α-cristobalite SiO2 (101) with silanol number αOH = 4.9 nm⁻² (single silanols), surface O atom (bonded to Si, and to Mo of the adsorbate; 0.2 Å below the adsorbate-free surface's top heavy atom) beside the adsorbed product of the step O-MoCl4* + H2O → O-MoCl3(OH)* + HCl (earlier: MoCl5 binds at O-H and loses Cl as HCl), adsorbed at a surface density of 0.61 × 10¹⁴ per cm² | PBEsol ΔSCF on r²SCAN+rVV10 geometries (remark: its lab check passed, but had no case like this; the product may have lower forms) | O 1s core-electron binding energy (CEBE) from the adsorbate-free substrate's vacuum level on a scale anchored to one measured line: 538.30 eV | O 1s CLS relative to the substrate component: 0.36 eV
hydroxylated monoclinic ZrO2(-111), with 4.5 bridging OH per nm², surface O atom (bonded to H and Zr, and to Hf of the adsorbate; 0.8 Å above the adsorbate-free surface's top heavy atom) beside reacted Hf(NEtMe)4 (turned into C12H33HfN4 (with H from the slab, on O and Zr)), coverage 0.75 per nm² | PBEsol ΔSCF on r²SCAN+rVV10 geometries (remark: its lab check passed, but had no case like this; other products may be lower) | O 1s core-electron binding energy (CEBE) from the adsorbate-free substrate's vacuum level on a scale anchored to one measured line: 536.12 eV | O 1s CLS relative to the substrate component: 1.30 eV
HfO2(001) (monoclinic, aminated, 3.8 bridging NH2 + 3.8 bridging OH per nm²), surface O atom (bonded to 2 Hf, and to Hf of the adsorbate; 0.4 Å below the adsorbate-free surface's top heavy atom) beside the adsorbed product of the step N-H* + HfCl4 → N-HfCl3* + HCl, adsorbed at a surface density of 0.95 × 10¹⁴ per cm² | r²SCAN ΔSCF on r²SCAN+rVV10 geometries (remark: its lab check passed, but had no case like this; the surface is metastable, as it has a lower form; the product may have lower forms) | O 1s core-electron binding energy (CEBE) from the adsorbate-free substrate's vacuum level on a scale anchored to one measured line: 534.78 eV | O 1s CLS relative to the substrate component: 0.07 eV | O 1s core-level shift excluding final-state screening, relative to the same line of the substrate: -0.01 eV | relaxation contribution to the O 1s chemical shift with respect to the substrate peak: 0.08 eV
hydroxylated α-Al2O3(0001), with 15.3 bridging OH per nm², surface O atom (bonded to H and 2 Al, and to Ti of the adsorbate; donating 2 H bonds to O; 0.1 Å above the adsorbate-free surface's top heavy atom) beside intact adsorbed Ti(OiPr)4, coverage 0.73 per nm² | r²SCAN ΔSCF on r²SCAN+rVV10 geometries (remark: its lab check passed, but had no case like this) | O 1s core-electron binding energy (CEBE) from the adsorbate-free substrate's vacuum level on a scale anchored to one measured line: 535.61 eV | O 1s CLS relative to the substrate component: 1.37 eV | O 1s core-level shift excluding final-state screening, relative to the same line of the substrate: 1.07 eV | relaxation contribution to the O 1s chemical shift with respect to the substrate peak: 0.30 eV